Q: What does r2SCAN give for an O atom (bonded to 3 In and 1 Zn; 3.74 Å from the defect) at an O vacancy holding two H (charge +2; as one H on metal and a hydroxyl; the missing O was bonded to 2 In and 2 Zn; nearest metals In at 2.0 Å, Zn at 2.1 Å, In at 2.7 Å, Zn at 3.3 Å and Zn at 3.4 Å) in amorphous ternary oxide containing indium and zinc in a mole ratio of 2 to 1 (remark: such values missed their lab check; a learned potential made the glass)?
A: The quadrupole coupling C_Q of ¹⁷O is 2.68 MHz and the field-gradient asymmetry η is 0.29.

Task: estimate the rev-vdW-DF2 result for CH2CO* dissociation into CH2* and CO* on Ru(10-11) (remark: the saddle is mainly another motion than the bond's breaking).
Answer: C-C distance in the transition state (breaking bond) 1.58 Å, magnitude of the transition state's imaginary frequency (rigid slab) 54 cm-1, net Bader charge on the adsorbate in the transition state -0.56 e and zero-point correction to the forward barrier -0.11 eV

Q: What does ωB97M-V//r2SCAN+rVV10 give for methoxo(methyl)bis(methylcyclopentadienyl)hafnium adsorbed on a full inhibitor layer of trimethoxy(propyl)silane (bound by Si(nPr)(OMe)3 + H* → SiC5H13O2* + CH4O; 2.8 per nm²) on a-SiO2 with a surface OH coverage of 4.1 per nm² (1.45 nm² periodic slab model) (remark: not checked against measurements; one patch of a glass that a learned potential made; the slab has a lower form)?
A: The molecular adsorption energy (negative if bound) is -0.82 eV.

Task: estimate the r2SCAN on r2SCAN+rVV10 geometries result for a C atom (in C10H9Ru; bonded to 2 C and Ru, and to Ir of the surface) of the adsorbed product of the step RuCp2 → C10H9Ru* + H* (RuCp2 dissociates at a C-H bond of a ring) on Ir(111), with a quarter layer of O in fcc hollows (2×2) (coverage 0.98 per nm²) (remark: the product may have lower forms).
Answer: Bader charge of C (ground state) -0.12 e, Bader charge of C (with the core hole, counting its charge) -1.06 e and adsorbate's gain of Bader electrons with the core hole (which overstates the charge transfer) 0.81

Q: What does r2SCAN+rVV10 give for ZnO (wurtzite), Mg content 33.3% of cation sites ((0001) growth plane, -2% biaxial strain, disorder represented by a single quasi-random Zn32Mg16O48 supercell)?
A: The mean Born effective charge of Zn (perpendicular to c) is 1.99 e, the mean Born effective charge of Zn (along c) is 2.08 e, the mean Born effective charge of Mg (perpendicular to c) is 1.89 e, the mean Born effective charge of Mg (along c) is 1.95 e, the mean Born effective charge of O (perpendicular to c) is -1.95 e and the mean Born effective charge of O (along c) is -2.03 e.

Q: What does LAK on r2SCAN geometries give for an O atom (bonded to 1 In, 1 Ga and 1 Zn; 3.58 Å from the defect) at interstitial H (charge -1; as a hydroxyl; nearest metals Ga at 2.3 Å, In at 2.5 Å, Ga at 2.6 Å, In at 2.8 Å and Ga at 2.9 Å) in amorphous oxide with a metal composition of In:Ga:Zn = 1:2:1 (remark: such values missed their lab check; a learned potential made the glass; it may ionize in a larger cell; metals trap two of the electrons, and in HSE06 such forms are almost never as stable as charge +1; includes a lasting rearrangement of the glass)?
A: The quadrupole coupling C_Q of ¹⁷O is 4.15 MHz.

Task: estimate the r2SCAN result for the 18 non-hydroxyl O atoms (those within 4 Å of the defect) at an O vacancy holding two H (charge +2; as one H on metal and a hydroxyl; the missing O was bonded to 2 In, 1 Ga and 1 Zn; nearest metals Ga at 1.7 Å, Zn at 2.0 Å, In at 2.6 Å, In at 2.9 Å and Ga at 3.1 Å) in amorphous InGaZnO4 with a low mass density of 5.53 g cm⁻³ (remark: not checked against measurements; a learned potential made the glass; without the cell's charged background, about 0.2 eV higher per unit of positive charge).
Answer: mean initial-state O 1s binding-energy shift (relative to the same atoms without the defect) 0.15 eV

Q: What does a mean-field microkinetic model on optB88-vdW//rev-vdW-DF2 (worse than guessing on published processes) give for Rh thermal ALD process RhCl3/NH3/H2 on Rh(111) (doses: 10 Pa for 2 s then 100 Pa for 10 s then 100 Pa for 10 s, with 5 s purges) (remark: this model missed its lab check; unlimited, CVD-like growth from an endless supply of gas)?
A: The net Rh growth per cycle (300 °C) is 5.1 atoms/nm² and the net Rh growth per cycle (400 °C) is 56 atoms/nm².

Task: estimate the r2SCAN+rVV10 result for HfO2 in the polar orthorhombic Pca2_1 phase (in-plane cell vectors of the polar phase's (101) plane scaled by +2% biaxial strain, own orientation of lowest energy) (remark: not checked against measurements).
Answer: shortest edge of the pseudocubic cell 5.053 Å, middle edge of the pseudocubic cell 5.119 Å and longest edge of the pseudocubic cell 5.242 Å

Q: What does RPBE give for a regular In-O bond near the interface of amorphous HfO2 on amorphous InGaZn4O7 (0.7 Å into the amorphous InGaZn4O7 from interface 2, total charge 0, reaction: among the atoms of In-O + H2O, a step that breaks Zn-O, O-Hf, Hf-O, Hf-O and O-H and forms In-O, Zn-O, Hf-O and O-H) (remark: one path at one site in one model; not checked against measurements)?
A: The energy of the initial state relative to the neutral site alone and H2O in the gas is 0.70 eV and the energy of the final state relative to the neutral site alone and H2O in the gas is 0.59 eV.

Q: What does RPBE ΔSCF on r2SCAN+rVV10 geometries give for an F atom (bonded to N; one of 3 alike) of intact adsorbed NF3 on Mo(110) (clean surface) (coverage 0.89 × 10¹⁴ cm⁻²) (remark: its lab check passed, but had no case like this; at best metastable, as a reacted form is lower)?
A: The core-level F 1s binding energy (from the Fermi level, calibrated to one measured line) is 685.93 eV.

Q: What does rev-vdW-DF2 give for the band of the bend of SiH bonded to three Si (4 modes per cell) at the reacting site before the step GeH3* → GeH* + H2(g) (at two bonded surface atoms (Si-GeH3 and Si-H)) on otherwise H-passivated (110) surface of Si (slab model with a cell area of 1.3 nm²) (remark: not checked against measurements)?
A: The infrared intensity (per cell, field normal to the surface) is 1.3 km/mol.